Calculated properties

Te_Ge or Te_Si at the Si0.5Ge0.5/Ge(001) heterointerface, 1.55×10¹⁴ per cm² / DFT (r2SCAN) (remark: the alloy is an ordered stand-in) / energy at the Ge site in bulk Si0.5Ge0.5 relative to the main interface site -0.07 eV
Fd-3m La2Hf2O7(110) on Fd-3m C(110) / r2SCAN+rVV10 with HSE06 band edges / barrier height for holes going from La2Hf2O7 to C -1.48 eV / barrier height for electrons going from C to La2Hf2O7 -0.88 eV
RuAs2 (010) [Pnnm] with a CoB (001) [Pnma] overlayer / r2SCAN+rVV10 (remark: this method failed a lab check: work of separation) / work per unit area to separate the interface into two free surfaces 2.75 J m-2
CeO2 (111) [Fm-3m]/Cu2MgSiSe4 (010) [Pmn21] stack / r2SCAN+rVV10 with HSE06 band edges / barrier height for holes going from CeO2 to Cu2MgSiSe4 -1.93 eV / barrier height for electrons going from Cu2MgSiSe4 to CeO2 -0.57 eV
bilayer SnSe2 / r2SCAN+rVV10 (remark: this method failed a lab check: work of separation) / energy per unit area required to separate the layers 0.262 J m-2
AgMg (110)/Sc2O3 (110) stack / r2SCAN+rVV10 with HSE06 band edges / barrier height ΦBn 1.77 eV
CuZn (110)/SrMoO4 (112) stack / r2SCAN+rVV10 (remark: this method failed a lab check: a work of adhesion's change between two substrates) / reversible work per unit area to separate the interface into two free surfaces 0.63 J m-2 / adhesion work (no more than twice the surface energy of the metal) 0.63 J m-2 / Young's contact angle 128 deg
Cmcm La3TaO7(110) on Fm-3m Li2Te(111) / r2SCAN+rVV10 / work per unit area to separate the interface into two free surfaces 1.13 J m-2 / shortest interatomic distance across the interface 1.85 Å / interface dipole (ID) -1.28 eV
Au (001)/Sc-ended ScB2 (11−21) stack / r2SCAN+rVV10 / reversible work per unit area to separate the interface into two free surfaces 2.81 J m-2 / adhesion work (no more than twice the surface energy of the metal) 2.79 J m-2 / Young's contact angle 0 deg / interfacial spacing d 1.54 Å
Mo0.5W0.5S2 on HfSeS / r2SCAN+rVV10 / interlayer binding energy 15.79 meV/Å^2 / vdW gap width 3.351 Å / interfacial dipole shift -0.021 eV
CuGa2 on top of GaN (10-10) / r2SCAN with HSE06 band edges (remark: this method failed its lab check) / barrier height ΦBn 0.81 eV / barrier height ΦBp 2.34 eV
ZnSe (100) [F-43m] with an Ir3Si4 (100) [Pnma] overlayer / r2SCAN+rVV10 (remark: this method failed a lab check: work of separation) / work per unit area to separate the interface into two free surfaces 1.26 J m-2
largely disordered La on amorphous HfO2 with 4.5 O/nm² between them / r2SCAN with HSE06 band edges (remark: a learned potential made the glass; doubtful) / barrier height ΦBp 4.616 eV
CdO (100) [Fm-3m] with a GaN (10-10) [P63mc] overlayer / r2SCAN+rVV10 / work per unit area to separate the interface into two free surfaces 1.46 J m-2 / shortest interatomic distance across the interface 1.95 Å / interface dipole (ID) 1.86 eV
PdSe (100) [P42/mbc] with an InSe (0001) [P-6m2] overlayer / r2SCAN+rVV10 / work per unit area to separate the interface into two free surfaces 0.32 J m-2 / shortest interatomic distance across the interface 2.71 Å / interface dipole (ID) -0.46 eV
Al0.125In0.875P/In0.875Ga0.125As0.3125P0.6875 interface on a (110) InP substrate / HSE06+SOC / barrier height for electrons going from Al0.125In0.875P to In0.875Ga0.125As0.3125P0.6875 -0.253 eV / barrier height for holes going from Al0.125In0.875P to In0.875Ga0.125As0.3125P0.6875 -0.216 eV / computed band gap Eg of Al0.125In0.875P 1.537 eV / computed band gap Eg of In0.875Ga0.125As0.3125P0.6875 1.068 eV
Sc5Si3 on top of Si (001), with Sr segregation / r2SCAN with HSE06 band edges (remark: this method failed its lab check) / barrier height ΦBn 0.09 eV / barrier height ΦBp 1.03 eV
NbBO4 (110) [I41/amd] with a CoSn (0001) [P6/mmm] overlayer / r2SCAN+rVV10 / shortest interatomic distance across the interface 1.90 Å
AlP (110) [F-43m] with a CoAl (110) [Pm-3m] overlayer / r2SCAN+rVV10 (remark: this method failed a lab check: work of separation) / work per unit area to separate the interface into two free surfaces 2.16 J m-2
Pnnm NiSb2(010) on P-1 HfZrO4(001) [baddeleyite (001)] / r2SCAN+rVV10 with HSE06 band edges (remark: this method failed a lab check: a barrier's change between two metals on one substrate) / barrier height ΦBn 1.52 eV / barrier height ΦBp 3.85 eV
Cu2CdGeTe4 (001) [I-42m]/HfS3 (001) [P21/m] stack / r2SCAN+rVV10 with HSE06 band edges / barrier height for holes going from Cu2CdGeTe4 to HfS3 1.55 eV / barrier height for electrons going from HfS3 to Cu2CdGeTe4 0.13 eV
ZrSe2 (0001) [P-3m1]/CdP2 (010) [Pna21] stack / r2SCAN+rVV10 with HSE06 band edges / barrier height for holes going from ZrSe2 to CdP2 -0.43 eV / barrier height for electrons going from CdP2 to ZrSe2 -1.70 eV
amorphous SiO2 with a Mg3Be metal gate / DFT (r2SCAN) (remark: a learned potential made the glass) / Φm,eff 3.341 eV / workfunction of the detached gate metal 3.510 eV
ScAu on 3C-SiC(110) / r2SCAN with HSE06 band edges (remark: this method failed its lab check) / barrier height ΦBn 0.74 eV / barrier height ΦBp 1.48 eV
Ti3Cu4 on AlSb(110) / DFT (r2SCAN) / interface energy 0.32 J m-2
PdSb2 on top of SiGe (001) / DFT (r2SCAN) / interface energy 0.80 J m-2
Cs2SnCl6 (110) [Fm-3m]/Lu2O3 (110) [Ia-3] stack / r2SCAN+rVV10 with HSE06 band edges / barrier height for holes going from Cs2SnCl6 to Lu2O3 -1.90 eV / barrier height for electrons going from Lu2O3 to Cs2SnCl6 -3.69 eV
GaN/amorphous In0.6Zn0.4O1.3 interface / dielectric-dependent PBE0 (remark: a learned potential made the glass) / computed insulator band gap 2.326 eV
GaAs/amorphous Si0.9La0.1O1.42N0.35 interface / r2SCAN with hybrid band edges (remark: a learned potential made the glass; this method failed its lab check) / electron barrier height 3.13 eV / hole barrier height 2.609 eV
SiC (110) [F-43m] with a CaF2 (110) [Fm-3m] overlayer / r2SCAN+rVV10 / work per unit area to separate the interface into two free surfaces 1.17 J m-2 / shortest interatomic distance across the interface 1.70 Å / interface dipole (ID) -3.17 eV
O as an interstitial at the interface of Y3Si5(0001) on Si(111), 1.3×10¹⁴ per cm² / DFT (r2SCAN) (remark: another sort of site lies lower; an idealized interface; this method failed its lab check) / energy of an interstitial in bulk Si relative to the main interface site 1.57 eV / energy of the interstitial configuration at the interface, measured from the primary interface site 0.00 eV / energy difference, bulk interstitial in Y3Si5 minus principal interface site 1.02 eV / energy at the Si site in bulk Y3Si5 relative to the main interface site 0.79 eV
SrTl (111) [Pm-3m] with a BaAg5 (0001) [P6/mmm] overlayer / r2SCAN+rVV10 / work per unit area to separate the interface into two free surfaces 1.71 J m-2 / shortest interatomic distance across the interface 3.20 Å / contact potential difference 0.66 eV